Calculations on aniline adsorbed on bare α-Al2O3(0001) (coverage 0.73 per nm², intact) with HSE06-D3//r²SCAN+rVV10 yield an E<sub>slab</sub>+ads − E<sub>slab</sub> − E<sub>ads</sub>,free of -2.39 eV.
Calculations on the (In<sub>Si</sub> + B<sub>Si</sub>) complex in c-silicon (charge -1, spin 1/2, about C3v symmetry, nucleus: Si with 4 Si at 2.36 Å, 5.69 Å from the atom with the most spin, mean of 3 alike) with PBEsol on HSE06 geometries yield a N↑ − N↓ in the atom's Voronoi cell of 0.012 electrons.
Calculations on a surface O atom (bonded to 2 Hf; 0.2 Å below the surface's top heavy atom; one of 4 alike) of fluorinated m-HfO<sub>2</sub>(001) with 7.6 bridging F/nm² with r²SCAN on r²SCAN+rVV10 geometries (remark: one of several forms of this termination; the surface is metastable, as it has a lower form) yield a Q<sub>Bader</sub> of O (ground state) of -1.17 e and a QTAIM charge of O in the presence of the core hole, including the hole's charge of -0.70 e.
Calculations on an In atom (bonded to 5 O at 2.08 to 2.28 Å) (the higher in coupling of 2 such) in amorphous In-Zn mixed oxide with a molar In-to-Zn ratio of 5:1 (defect-free, quenched sample 1) with HSE06 on r²SCAN geometries (remark: such values missed their lab check, which had only other elements; a learned potential made the glass) yield a ¹¹⁵In quadrupolar coupling constant C_Q of 236 MHz.
With scalar-relativistic r²SCAN, we obtain for an isolated Sc⁰–Cu⁰ atom pair (lowest electronic state found, relative to the separate atoms) (remark: not checked against measurements) an interatomic potential at 0.2 Å of 11228.0 eV, an interatomic potential at 0.25 Å of 6840.0 eV, an interatomic potential at 0.3 Å of 4391.7 eV, an interatomic potential at 0.35 Å of 2972.8 eV, an interatomic potential at 0.4 Å of 2107.7 eV and an interatomic potential at 0.45 Å of 1538.6 eV.
With LAK on r²SCAN geometries, we obtain for an O atom (bonded to 1 In, 1 Ga and 1 Zn; 2.42 Å from the defect) at interstitial H (charge +1; as a hydroxyl; nearest metals Ga at 2.6 Å, In at 2.6 Å, Zn at 2.6 Å, Zn at 2.9 Å and Ga at 3.2 Å) in amorphous InGaZnO4 (remark: such values missed their lab check; a learned potential made the glass; includes a lasting rearrangement of the glass) a ¹⁷O quadrupolar coupling constant C_Q of 4.94 MHz.
Calculations on the ledge along [011] on the (100) surface terminated by the Al layer of ruthenium aluminide (Pm-3m, no. 221) (unreconstructed, one layer high, from the vicinal (2 -1 1) surface with terraces 4.2 Å wide, second lowest-energy edge termination in PBEsol at midway chemical potentials, whose least coordinated atom is Al with 4 neighbours, with 1 more Al atom per period than the crystal and its terraces would have, for the Al atom with 13 neighbours within 3.09 Å) with PBEsol yield an atomic shift from the bulk-truncated position perpendicular to the vicinal plane (positive toward the vacuum) of -0.01 angstrom and a mean signed deviation of bond lengths from their bulk values of -0.4 %.
With LAK with a full core hole on r²SCAN geometries, we obtain for an O atom (neighbours Ga at 1.96 Å (which has 5 O), In at 2.03 Å (5 O), In at 2.18 Å (5 O), In at 2.35 Å (6 O)) in a-In–Ga–Zn–O with cation ratio In:Ga:Zn = 2:1:1 (defect-free, quenched sample 1, 1 eV broadening, energy scale calibrated to ZnO's measured peak) (remark: such values missed their lab check; a learned potential made the glass) an O K-edge XAS peak position (5th of 5 peaks) of 543.1 eV.
Calculations on an In atom (neighbours O at 2.14, 2.14, 2.15 and 2.16 Å; nearest metal In at 3.15 Å; 1.99 Å from the defect) with the most spin in its sphere at an O vacancy (charge +1; the missing O was bonded to 4 In; nearest metals In at 2.0 Å, In at 2.3 Å, In at 2.4 Å, In at 2.6 Å and In at 3.7 Å) in a-In–Ga–Zn–O with cation ratio In:Ga:Zn = 5:1:3 with r²SCAN (remark: a learned potential made the glass; it may ionize in a larger cell; this form is never the stable one in HSE06) yield a s contribution to the local spin moment in the PAW sphere of 0.110 electrons, a spin-up minus spin-down p occupancy of the atom's PAW sphere of 0.090 electrons and an atomic d spin population ρ<sub>d</sub> within the PAW radius of 0.003 electrons.
With HSE06 + Boltzmann transport with a constant relaxation time, we obtain for Ni<sub>2</sub>HfGa intermetallic (Fm-3m, no. 225) (r2SCAN structure) (remark: the same calculation in r2SCAN missed its lab check on Hall coefficients for a constant mean free path; the mean Hall coefficient's sign depends on the scattering that is assumed) an ordinary R<sub>H</sub> (295 K, B → 0) of 1.48 ×10⁻¹⁰ m³/C.
With PBEsol ΔSCF on r²SCAN+rVV10 geometries, we obtain for a surface N atom (bonded to 2 H and Si, and to Hf of the adsorbate; level with the adsorbate-free surface's top heavy atom) beside intact adsorbed HfF4 on β-Si<sub>3</sub>N<sub>4</sub>(0001) surface with 6.0 NH<sub>2</sub> and 6.0 NH groups per nm² (coverage 0.67 per nm²) (remark: its lab check passed, but had no case like this) a N 1s BE (vs. E<sub>vac</sub> of the adsorbate-free surface, one-point calibration to experiment) of 403.17 eV and a XPS chemical shift of N 1s from the substrate component of 2.62 eV.
Calculations on the (F<sub>i</sub> + Al<sub>Si</sub>) complex in alpha-quartz silica (P3<sub>2</sub>21, no. 154) (charge +1, spin 1/2, about C1 symmetry, nucleus: F with 1 O at 1.41 Å, part of the defect, 2.98 Å from the atom with the most spin) with PBEsol on HSE06 geometries (remark: a lower, rearranged state exists; HSE06, which gave the structure, may spread the hole too far) yield a N↑ − N↓ in the atom's Voronoi cell of -0.001 electrons.